DFT results

At the GGA-PBEsol level, the band of the O-H stretch of OH bonded to Ga and Si (one mode per cell) at the reacting site after the step Ga-O-H* + HfCl4 → Ga-O-HfCl3* + HCl (earlier: GaMe3 binds at O-H and loses Me as CH4, then H2O replaces the grafted group's Me with OH, releasing CH4 (twice)) on Q³ α-cristobalite SiO₂(101) surface (4.9 SiOH nm⁻²) (1.6 nm² cell) (remark: not checked against measurements; another conformer than in r2SCAN+rVV10; the product may have lower forms; rough, from few k-points) shows an infrared intensity per cell, sum of the two in-plane polarizations of 160 km/mol.